Calculated properties

Ba₃CoNb₂O₉ (011̄2) surface (No. 164), outermost layer half a plane of O, subsurface BaNbO; r2SCAN+U; Δz of surface O (positive away from the slab center) 0.38 angstrom
BiMnSnO₆ (110) surface (No. 102), outermost layer O, subsurface O, O and Bi₂Mn₂Sn₂O₆; r2SCAN; E_vac − EF 6.2 eV
Cs₂RbInP₂ (No. 72), Cs vacancy defect, in the growth regime where the defect forms most readily; r2SCAN+rVV10 with HSE06 band edges (remark: further charges may be stable); energy of defect formation with the Fermi level at the gap centre 1.07 eV
Cu₃TeS₃Cl (112̄0) surface (No. 160), outermost layer half a plane of S, subsurface Cu; r2SCAN; specific surface energy 0.4 J/m2
CeHf3O8 (P-1), Hf vacancy, site 2i at 0.23 0.71 0.99, in the growth that favours it most; r2SCAN with HSE06 band edges (remark: further charges may be stable); energy of defect formation with the Fermi level at the gap centre 5.06 eV
Zr₂Pd₂GaBi (001) surface (No. 122), outermost layer half a plane of Pd, subsurface Zr, from the bulk band edges; HSE06; electron affinity (EA) 3.7 eV
SrThBr₆ (No. 51), Se on the Br site, 4i site at (0.07, 0, 0.86); r2SCAN+rVV10 with HSE06 band edges; spectral width of the emission at room temperature (e⁻ capture, initial q = 0) 0.48 eV
LaPdCu (101̄0) surface (No. 187), outermost layer La, subsurface Pd; r2SCAN; E_vac − EF 2.6 eV
La₆Sn₂Si (001) surface (No. 38), outermost layer La, subsurface 2 La; r2SCAN; E_vac − EF 2.7 eV
Cd₄Al₆MoO₁₆ (No. 217), O vacancy defect, 24g site at (0.14, 0.14, 0.57); DD-RSH-CAM (remark: further charges may be stable); (+2/+1) CTL above the VBM 4.68 eV; (+2/+1) CTL below the CBM 2.27 eV; (+1/0) CTL above the VBM 4.88 eV; (+1/0) CTL below the CBM 2.07 eV
Al2SbAs (P-4m2), C on As's site, in the growth that favours it most; r2SCAN+rVV10 with HSE06 band edges; energy of defect formation with the Fermi level at the gap centre 1.39 eV
RuAsP (Pmn21), C on P's site, in the growth that favours it most; r2SCAN with HSE06 band edges (remark: further charges may be stable); energy of defect formation with the Fermi level at the gap centre 3.09 eV
Cu₂InGaTe₂Se₂ (No. 5), Co on the Cu site, 2b lattice site, (x, y, z) = (0, 0.27, 0.5), growth limit where this defect forms most easily; r2SCAN+rVV10 with HSE06 band edges (remark: further charges may be stable); E_form at the VBM (q = +1) -0.07 eV; E_form at the VBM (q = 0) 0.37 eV; E_form at the VBM (q = -1) 2.20 eV
SiSeS (Ima2), (010) surface, ending in Se over S, from the bulk band edges; r2SCAN+rVV10; VBM depth below vacuum 6.1 eV
ThCr2Si2-type BaRh₂As₂, v_Ba migration, path: the easiest; r2SCAN on a learned potential's paths; Em 1.37 eV
NdBi₂O₄Br (No. 123), F on the O site, in the growth regime where the defect forms most readily; r2SCAN with HSE06 band edges; energy of defect formation with the Fermi level at the gap centre -0.74 eV
NdSeF (P4/nmm), (001) surface, ending in Se over Nd; r2SCAN; Δz of surface Se (positive away from the slab center) 0.09 angstrom
polar orthorhombic HfO₂, Crᵢ migration, q = 0, unpaired electrons: 2; HSE06 (remark: If the spin changes on the way, to 4 unpaired electrons, the barrier in r2SCAN could be as low as 1.75 eV; If the spin changes on the way, to 4 unpaired electrons, the barrier in HSE06 could be as low as 1.60 eV; this method missed its lab check); Em along [0 0 1] 2.28 eV
PbTi₃O₇ (No. 11), interstitial O, in the growth regime where the defect forms most readily; r2SCAN with HSE06 band edges (remark: further charges may be stable); E_form at the VBM (q = 0) 2.43 eV; E_form at the VBM (q = -1) 4.05 eV; E_form at the VBM (q = -2) 5.22 eV
Na₃SiSe₄ (No. 14), S on the Se site, at (0.34, 0.23, 0.44), Wyckoff 4e, for the growth condition that minimizes the defect's E_f; r2SCAN+rVV10 with HSE06 band edges (remark: further charges may be stable); E_form at the VBM (q = 0) 0.05 eV
HoPt₂ (111) surface (No. 227), outermost layer half a plane of Ho, subsurface Pt and, on the other side, outermost layer half a plane of Ho, subsurface 3 Pt; r2SCAN; average surface energy 1.66 J/m2; average isotropic surface stress (positive = tensile) 0.3 N/m
BaSi₂O₅ (No. 62), O vacancy defect, 8d site (0.09, 0.04, 0.76); HSE06 (remark: further charges may be stable); (+2/0) CTL above the VBM 3.46 eV; (+2/0) CTL below the CBM 3.15 eV
Hf₃Mn₂Ga₆ (011) surface (No. 59), outermost layer Ga, subsurface Ga and Hf; r2SCAN; E_vac − EF 4.5 eV
AgCuZnSiTe4 (I-4), Li on Zn's site; HSE06; (0/-1) CTL above the VBM 0.04 eV; (0/-1) CTL below the CBM 0.94 eV
IrAl4Ge (I41/amd), (001) surface, ending in 4 Al over IrGe and, on the other side, ending in IrGe over 4 Al; r2SCAN; average surface energy 1.87 J/m2; average isotropic surface stress (positive = tensile) 2.1 N/m
Bi25VO40 (C2), Bi vacancy, site 4c at 0.25 0.05 0.43, in the growth that favours it most; r2SCAN with HSE06 band edges; E_form at the VBM (q = +3) 1.53 eV; E_form at the VBM (q = +2) 1.91 eV; E_form at the VBM (q = -3) 5.71 eV
MAB phase Mn2AlB2 (Cmmm), (001) surface, ending in half a plane of AlB2 over 2 Mn; r2SCAN; Δz of surface Al (positive away from the slab center) -0.02 angstrom; Δz of surface B (positive away from the slab center) 0.02 angstrom
rock-salt ScN (Fm-3m), Sc migration by the vacancy mechanism, charge: 3, path: the easiest; r2SCAN on a learned potential's paths; Em 3.48 eV
AgP₁₅ (No. 2), Ag vacancy defect, in the growth regime where the defect forms most readily; r2SCAN+rVV10 with HSE06 band edges; E_form at the VBM (q = 0) 1.15 eV; E_form at the VBM (q = -1) 1.27 eV
TiIr (111) surface (No. 221), outermost layer half a plane of Ti, subsurface Ir; r2SCAN; Ir magnetic moment (topmost sites, within atomic spheres) 0.00 μB
In₂TiO₅ (No. 62), neutral In vacancy defect, In-rich growth conditions, 4c site at fractional coordinates (0.1, 0.25, 0.08); r2SCAN; unrelaxed formation energy E_f 10.59 eV; net magnetic moment change Δμ 1 μB
Ba2SiTe2Se2 (P21/m), (011) surface, ending in BaTe over Se; r2SCAN+rVV10; specific surface energy 0.4 J/m2